DFT results

With RPBE on rescaled r2SCAN geometries, we obtain for cleavage along a (0001) plane doped with Te at Ru sites in Ru (ruthenium) (P6_3/mmc) (3.95 Te per nm² or 1 per 4 primitive cells of the plane, neutral cell, cut between atomic planes 2.13 Å apart) (remark: the same calculation in r2SCAN missed its lab check) a change in relaxed ideal work of fracture per Te atom (energy at the new surface minus that in the bulk, negative if embrittling) of -2.74 eV and a relative change in relaxed W_sep vs. the pure crystal of -34.8 %. With r2SCAN on HSE06 geometries, we obtain for C on N's site next to Ga on Al's site in wurtzite AlN (P63mc) (charge 0, spin 1/2, about C1 symmetry, nucleus: Al with 3 N at 1.88 to 1.91 Å and 1 C at 1.94 Å, 1.94 Å from the atom with the most spin) (remark: the isotropic part lacks core polarization) an a_iso(²⁷Al) of -22.0 MHz and a ²⁷Al dipolar hyperfine coupling b (A∥ = a_iso + 2b) of 2.54 MHz. With PBEsol, we obtain for Ar transport along the coincidence interface of Ru(0001) with TiN(111), Ti-terminated (matched at 16:13 surface cells, rotated by 13.9°, TiN strained by 0.3% and 0.3%) (remark: the same calculation in r2SCAN missed its lab check; an idealized interface) an Arrhenius activation energy for diffusion along [2-1-10], including any point-defect formation term of 3.41 eV, an Arrhenius activation energy for diffusion along [01-10], including any point-defect formation term of 3.41 eV, an activation energy in the easiest direction minus the bulk value of -0.67 eV and an activation energy in the easiest direction minus the bulk value, plus the segregation energy of -2.48 eV. Calculations on S on O's site next to Si on Hf's site in monoclinic HfO2 (P21/c) (charge +1, spin 1/2, on the O site with 4 Hf at a mean 2.20 Å, about C1 symmetry, nucleus: Hf with 6 O at 1.99 to 2.22 Å and 1 S at 2.57 Å, 2.57 Å from the atom with the most spin) with r2SCAN on HSE06 geometries (remark: this charge is never the stable one; the isotropic part lacks core polarization) yield an A_iso(¹⁷⁷Hf) of 5.75 MHz and an axial part (A∥ − A_iso)/2 of the ¹⁷⁷Hf hyperfine tensor of 4.40 MHz. Calculations on Sc at the Σ3 (111)[1-10] symmetric tilt grain boundary in bcc Mo (substituting for Mo 1.9 Å from the boundary plane, one solute atom per 0.69 nm²) with r2SCAN (remark: this method missed its lab check) yield a segregation energy ΔE_seg from a bulk Mo substitutional site (negative if bound) of -0.43 eV. With rev-vdW-DF2, we obtain for the band of the O-H stretch of weakly hydrogen-bonded OH bonded to Si (the lower in wavenumber of 2 such; one mode per cell) at the reacting site before the step In-O-H* + HfCl4 → In-O-HfCl3* + HCl (earlier: InMe3 binds at O-H and loses Me as CH4, then H2O replaces the grafted group's Me with OH, releasing CH4 (twice)) on α-cristobalite SiO2(101) with 4.9 single silanols per nm² (1.6 nm² cell) (remark: such values missed their lab check in r2SCAN+rVV10) a harmonic frequency of 3562 cm^-1. Calculations on polar orthorhombic (Pca21) Hf0.5Zr0.5O2 with Zn on 3.12% of the cation sites and compensating vacancies on 1.56% of the O sites ((001) film at 0% biaxial strain, one quasi-random Zr16Hf15ZnO63 cell, uniform polarization reversal through the tetragonal structure) with r2SCAN (remark: not checked against measurements) yield a barrier height for polarization switching of 46.6 meV per formula unit, a reaction energy of polarization switching, E_final − E_initial, without dopant rearrangement of 10.3 meV per formula unit and a switched charge density along c divided by two (Ps) of 47.7 μC cm⁻². Calculations on an O atom (neighbours In at 2.01 Å (which has 5 O), In at 2.08 Å (5 O), In at 2.09 Å (5 O); 2.44 Å from the defect) at an O vacancy (charge +2; the missing O was bonded to 3 In; nearest metals In at 2.1 Å, In at 2.2 Å, In at 2.4 Å, In at 2.8 Å and In at 3.3 Å) in am-In2O3 (1 eV broadening, energy scale calibrated to ZnO's measured peak) with r2SCAN with half a core hole (remark: such values missed their lab check; a learned potential made the glass) yield an O K-edge XAS peak position (5th of 5 peaks) of 545.3 eV.